Compound & Symmetry & System & Functional & Remark & Result \\
\hline
P-3m1 Pt2Al3(01-12) with a flat, clean surface & - & surface unit cell of area 151 Å² & r2SCAN + Boltzmann transport & this method missed its lab check on pure metals & drift-momentum loss fraction 1 − p on electron scattering (specular = 0) 0.518; excess resistivity × film thickness per surface, thick-film limit, mean over current directions 14.97 μΩ cm nm; surface-scattering contribution to the resistivity–thickness product per surface, thick-film limit, current along [2-1-10] 2.77 μΩ cm nm; surface-scattering contribution to the resistivity–thickness product per surface, thick-film limit, current along [01-1-1] 27.35 μΩ cm nm; non-specularity 1 − p of electron scattering, unrelaxed geometry (0 if specular) 0.507; dρ/d(1/t) per surface in the thick-film limit for specularity parameter p = 0 28.88 μΩ cm nm \\
unsaturated bond on a Ga atom bonded to three N atoms, close to the interface of SiO2 on the polar faces of Al0.25Ga0.75N & - & 0.6 Å into the Al0.25Ga0.75N from interface 1, the metal face, (0001), of Al0.25Ga0.75N against SiO2, total charge 0, reaction: among the atoms of Ga• + HF, a step that breaks O-H and forms O-H & hybrid DFT (HSE06) & one path at one site in one model; the reactants have a lower arrangement; not checked against measurements & reaction energy (negative = exothermic) 0.46 eV \\
β-trisilicon tetranitride & P6_3/m & Cd_{Si} center & hybrid DFT (HSE06) & - & zero-phonon line for electron capture in charge state -1 4.32 eV; relaxation energy E_rel (electron capture, initial charge -1) 0.87 eV; average vibrational quantum for electron capture by a centre of charge -1 93 meV; HR factor S, lower limit (e⁻ capture, charge state -1) 9.4; classical energy barrier to non-radiative electron capture by the defect in charge state -1 3.44 eV; free-to-bound emission peak (radiative electron capture, initial q = -1) 3.45 eV \\
I41/amd TiO2 (anatase) as a freestanding (101) slab 4 cation layers thick & - & 2×1 cell, with 2 × (O replaced by 2 F) on each face per 39 Å² cell & r2SCAN on r2SCAN+rVV10 geometries & not checked against measurements; these methods wrongly put other TiO2 phases below rutile & energy relative to the bulk rutile (P42/mnm) phase and free HF and H2O at 0 K -221.9 meV per cation; energy of the parent bulk crystal relative to bulk rutile (P42/mnm) -42.5 meV per cation \\
InGaZnO4 (indium gallium zinc oxide) & P2/m & nearest-neighbor W_{In}–Li_{Zn} pair, ordered cations, ground-state configuration in each charge state & hybrid DFT (HSE06) & the supercell may bias an open shell's anisotropy; not checked against measurements & lowest principal value of the force dipole tensor at defect charge q = 0 (positive when it dilates the crystal) -7.0 eV; second-largest principal component of the elastic dipole tensor for charge state 0 (positive if the defect expands the lattice) -5.1 eV; highest principal component of the elastic dipole tensor, P_max (charge state 0, positive for expansion of the host) -4.1 eV \\
gas-phase dissociation AlMe(NHtBu)⁻ → AlMe + NHtBu⁻ & - & - & ωB97M-V//ωB97X-D3(BJ) & not checked against measurements & D(0 K) 2.88 eV \\
bcc W(110) / one sheet of graphene / fcc Cu(111) junction & - & stacking order bottom→top, 7:9:9 surface-cell matching, strains up to 2.6%, each layer's close-packed direction rotated by 6°, then 0°, relative to the one beneath, sheet aligned by its zigzag rows & PBEsol+SOC + Landauer transport & the same calculation in r2SCAN missed its lab check on sharp joins of pure metals; an idealized interface & area-specific resistance 4.94 fΩ m²; R̄ (incident from bottom W) 79.1 %; mean probability of electron backscattering into the upper Cu for incidence from that side 85.3 %; Landauer conductance per unit area 0.1664 ×10¹⁵ S/m² \\
an adlayer of CH3C on N/Ti-terminated TiN(100) & - & 1.07 nm² cell & optB88-vdW//rev-vdW-DF2 & not checked against measurements & mean energy of formation per adsorbate from CH4(g) and H2(g) at 7.5 per nm² 3.05 eV; mean energy of formation per adsorbate from CH4(g) and H2(g) at 8.4 per nm² 3.16 eV; mean energy of formation per adsorbate from CH4(g) and H2(g) at 9.3 per nm² 3.29 eV; mean energy of formation per adsorbate from CH4(g) and H2(g) at 11.2 per nm² 3.53 eV \\
gas-phase dissociative ionization e⁻ + AlH2(tBu) → AlH2 + tBu⁺ + 2 e⁻ & - & - & r2SCAN-D4//ωB97X-D3(BJ) & not checked against measurements & minimum energy thermochemically required for the reaction at 0 K 9.32 eV \\
V_S–V_S (adjacent, opposite faces) in free-standing 1T-SnS2 monolayer & - & - & hybrid DFT (HSE06) & depends on the cell's size; not checked against measurements & formation energy in the 0 charge state from α-S 2.42 eV; E_f (q = 0, Sn-rich) 1.06 eV; E_f (q = 0, S-rich) 2.42 eV \\
corundum (aluminium oxide) & - & W_{i} center, charge +1, spin 1/2, about Ci symmetry, nucleus: Al with 6 O at 1.83 to 2.01 Å, 2.86 Å from the atom with the most spin, mean of 2 alike & r2SCAN on HSE06 geometries & the isotropic part lacks core polarization & ²⁷Al isotropic hyperfine coupling constant 8.17 MHz; axial hyperfine coupling constant b of ²⁷Al with A∥ = a + 2b 0.49 MHz \\
N_O in amorphous In-Ga-Zn-O (In:Ga:Zn = 3:2:1) & - & in place of an O atom that had two Ga neighbors at 1.85 and 1.88 Å and one In neighbor at 2.20 Å & HISS & a learned potential made the glass; not checked against measurements, and a related check on crystals missed; a single hole may be bound too weakly; one site in one model & effective Hubbard correlation energy U of the defect 0.89 eV \\
NH3 adsorbed on GaN(0001), with OH on three in four of the top Ga atoms and H2O on the rest & - & coverage 0.95 per nm², reacted: NH4 (with H from the surface, unbound) & r2SCAN+rVV10 & not checked against measurements; the slab has an unscreened polarization field; the surface is metastable, as it has a lower form; other products may be lower & energy change on reactive adsorption of the gas-phase molecule (negative if exothermic) -0.98 eV \\
H_i in a-In-Ga-Zn-O (In:Ga:Zn = 2:2:1) & - & number of atoms: 168, sample index: 3 & DD-PBE0 + transition-state theory with r2SCAN prefactors & a learned potential made the glass; the activation energy is too high, to judge by measurements & diffusion activation energy of the defect (charge state +1, 100–400 °C) 1.23 eV; log10 of the diffusion pre-exponential factor D0 in cm²/s, charge state +1, 100 to 400 °C -1.8 \\
unsupported 2-cation-layer ZrO2 (001) slab cleaved from the tetragonal P42/nmc phase & - & indexed with a = 3.6 Å, b = 3.6 Å, c = 5.2 Å, coverage of 2 H2O per 26 Å² on each surface & PBEsol on r2SCAN+rVV10 geometries & not checked against measurements & parent bulk phase energy with the monoclinic (P21/c) bulk set to zero 78.7 meV per cation \\
gas-phase reaction AlMe2(StBu) → AlMe2(SH) + Me2C=CH2 & - & - & CCSD(T)//PBE0-D3(BJ) & not checked against measurements & reaction enthalpy at 298 K 63.8 kJ/mol \\